{"compound": "ScTlSe2", "space_group": "R-3m, No. 166", "system": "-3.6% uniaxial strain along [0001], other dimensions held", "method": "GGA-PBEsol", "mean nearest-neighbour distance [Å]": 2.803, "minimum first-shell distance around Tl [Å]": 3.137, "largest Tl–ligand distance in the first coordination shell [Å]": 3.137}
{"compound": "Tl2O", "system": "sheet, -1.5% biaxial strain in its plane", "method": "r2SCAN meta-GGA", "mean nearest-neighbour distance [Å]": 2.527, "thickness between the outermost atoms [Å]": 3.079, "minimum first-shell distance around Tl [Å]": 2.527, "largest Tl–ligand distance in the first coordination shell [Å]": 2.527}
{"compound": "MgZn2O3", "space_group": "P3m1", "system": "+1.5% biaxial strain in the (10-10) plane, other dimensions held", "method": "GGA-PBEsol", "mean nearest-neighbour distance [Å]": 1.992, "minimum first-shell distance around Zn [Å]": 1.993, "largest Zn–ligand distance in the first coordination shell [Å]": 2.006}
{"compound": "LaNi3", "space_group": "R-3m, No. 166", "system": "+1% biaxial strain in the (0001) plane, other dimensions held", "method": "GGA-PBEsol", "mean nearest-neighbour distance [Å]": 2.564, "minimum first-shell distance around La [Å]": 2.881, "largest La–ligand distance in the first coordination shell [Å]": 3.406}
{"compound": "Ti2Ta2NbVC6", "space_group": "Amm2, No. 38", "system": "-4.5% uniaxial strain along [001], other dimensions held", "method": "r2SCAN meta-GGA", "mean nearest-neighbour distance [Å]": 2.057, "minimum first-shell distance around Ta [Å]": 2.084, "largest Ta–ligand distance in the first coordination shell [Å]": 2.199}
{"compound": "Hf2Au", "space_group": "I4/mmm", "system": "on the lattice of Hf2Cu", "method": "GGA-PBEsol", "mean nearest-neighbour distance [Å]": 2.844, "⟨dNN⟩ (Au site, 12-fold coordination) [Å]": 2.941}
{"compound": "Na4NBr", "space_group": "P-6m2, No. 187", "system": "on the lattice of Na4NCl", "method": "GGA-PBE", "mean nearest-neighbour distance [Å]": 2.589, "⟨dNN⟩ (Br site, 3-fold coordination) [Å]": 2.509}
{"compound": "NaAlSi", "space_group": "P4/nmm, No. 129", "system": "on the lattice of NaAlGe", "method": "GGA-PBEsol", "mean nearest-neighbour distance [Å]": 2.768, "⟨dNN⟩ (Si site, 4-fold coordination) [Å]": 2.577}
{"compound": "CdHg3Te4", "space_group": "P-4m2", "system": "+1.5% shear strain between [100] and [001]", "method": "GGA-PBEsol", "mean nearest-neighbour distance [Å]": 2.815, "minimum first-shell distance around Cd [Å]": 2.809, "largest Cd–ligand distance in the first coordination shell [Å]": 2.815}
{"compound": "Ni3Sn", "space_group": "R-3m, No. 166", "system": "on the lattice of Ni3Fe", "method": "GGA-PBE", "mean nearest-neighbour distance [Å]": 2.431, "⟨dNN⟩ (Sn site, 12-fold coordination) [Å]": 2.555}
{"compound": "Ta3GeSi5", "space_group": "Cm, No. 8", "system": "on the lattice of W3GeSi5", "method": "GGA-PBE", "mean nearest-neighbour distance [Å]": 2.623, "⟨dNN⟩ (Ta site, 10-fold coordination) [Å]": 2.650}
{"compound": "HfTa2Nb2C5", "space_group": "R-3m", "system": "-4.5% biaxial strain in the (0001) plane, other dimensions held", "method": "GGA-PBE", "mean nearest-neighbour distance [Å]": 2.180, "minimum first-shell distance around Hf [Å]": 2.225, "largest Hf–ligand distance in the first coordination shell [Å]": 2.225}
{"compound": "Ag4PdNiSn2", "space_group": "Pm, No. 6", "system": "+2% biaxial strain in the (001) plane, other dimensions held", "method": "GGA-PBEsol", "mean nearest-neighbour distance [Å]": 2.794, "minimum first-shell distance around Sn [Å]": 2.741, "largest Sn–ligand distance in the first coordination shell [Å]": 3.155}
{"compound": "CaAl2", "space_group": "Fd-3m", "system": "on the lattice of BaAl2", "method": "GGA-PBEsol", "mean nearest-neighbour distance [Å]": 3.138, "⟨dNN⟩ (Ca site, 16-fold coordination) [Å]": 3.518}
{"compound": "ZrTaNb2N4", "space_group": "Pmm2", "system": "+2.4% biaxial strain in the (001) plane, other dimensions held", "method": "GGA-PBEsol", "mean nearest-neighbour distance [Å]": 2.223, "minimum first-shell distance around Ta [Å]": 2.213, "largest Ta–ligand distance in the first coordination shell [Å]": 2.239}
{"compound": "Hg2ZnTe3", "space_group": "C2, No. 5", "system": "+2% biaxial strain in the (001) plane, other dimensions held", "method": "GGA-PBE", "mean nearest-neighbour distance [Å]": 2.717, "minimum first-shell distance around Zn [Å]": 2.702, "largest Zn–ligand distance in the first coordination shell [Å]": 2.797}
{"compound": "CdInAlO4", "space_group": "R3m, No. 160", "system": "+4.5% shear strain between [11-20] and [0001]", "method": "GGA-PBE", "mean nearest-neighbour distance [Å]": 2.018, "minimum first-shell distance around Cd [Å]": 2.176, "largest Cd–ligand distance in the first coordination shell [Å]": 2.198}
{"compound": "CaCd2P2", "space_group": "P-3m1, No. 164", "system": "+1.6% uniaxial strain along [11-20], other dimensions held", "method": "GGA-PBEsol", "mean nearest-neighbour distance [Å]": 2.679, "minimum first-shell distance around Cd [Å]": 2.608, "largest Cd–ligand distance in the first coordination shell [Å]": 3.137}
{"compound": "CsRbZrF6", "space_group": "P-3m1, No. 164", "system": "+1.5% uniaxial strain along [1-100], other dimensions held", "method": "r2SCAN meta-GGA", "mean nearest-neighbour distance [Å]": 2.240, "minimum first-shell distance around Cs [Å]": 3.018, "largest Cs–ligand distance in the first coordination shell [Å]": 3.253}
{"compound": "La2TiFeO6", "space_group": "P4/mmm, No. 123", "system": "on the lattice of La2TiScO6", "method": "DFT-LDA", "mean nearest-neighbour distance [Å]": 2.108, "⟨dNN⟩ (Fe site, 6-fold coordination) [Å]": 1.971}
{"compound": "LiH", "space_group": "Fm-3m, No. 225", "system": "+1.6% uniaxial strain along [111], other dimensions held", "method": "GGA-PBEsol", "mean nearest-neighbour distance [Å]": 1.997, "minimum first-shell distance around H [Å]": 1.997, "largest H–ligand distance in the first coordination shell [Å]": 1.997}
{"compound": "TaRuCo2", "space_group": "P4/mmm, No. 123", "system": "+3% shear strain between [001] and [110]", "method": "GGA-PBE", "mean nearest-neighbour distance [Å]": 2.609, "minimum first-shell distance around Co [Å]": 2.609, "largest Co–ligand distance in the first coordination shell [Å]": 2.665}
{"compound": "CoNi2Cu2", "space_group": "R3m", "system": "-1.5% biaxial strain in the (0001) plane, other dimensions held", "method": "GGA-PBEsol", "mean nearest-neighbour distance [Å]": 2.421, "minimum first-shell distance around Cu [Å]": 2.430, "largest Cu–ligand distance in the first coordination shell [Å]": 2.504}
{"compound": "Pb4GeSe3Te2", "space_group": "Cm, No. 8", "system": "on the lattice of Pb4SnSe3Te2", "method": "GGA-PBE", "mean nearest-neighbour distance [Å]": 2.956, "⟨dNN⟩ (Ge site, 6-fold coordination) [Å]": 3.034}